crystal, space group, case, method, result
Ba2LuPO6, Fm-3m, -0.8% biaxial strain in the (001) plane, r2SCAN, density 7.664 g/cm³; mean distance to the nearest neighbour 2.006 Å; shortest distance from Ba to its first shell of neighbours 2.802 Å; longest distance from Ba to its first shell of neighbours 2.822 Å; strain normal to the (001) plane 0.633 %
Lu₃S₄, "C2/m, monoclinic", -, r2SCAN, density 6.918 g/cm³; mean distance to the nearest neighbour 2.648 Å; lattice constant a 12.61 Å; lattice constant b 3.816 Å; lattice constant c 6.649 Å; β of the conventional cell 101.4 °
FeRu₃Al₄, "P4/mmm, tetragonal", -, r2SCAN, density 7.355 g/cm³; mean distance to the nearest neighbour 2.549 Å; lattice constant a 3.035 Å; lattice constant c 11.44 Å; mean distance from the Ru site to its 8 nearest neighbours 2.583 Å
LaMg₂As₂, "C2/m, monoclinic", -, r2SCAN, density 4.660 g/cm³; mean distance to the nearest neighbour 2.740 Å; mean distance from La to its 6 nearest neighbours 3.156 Å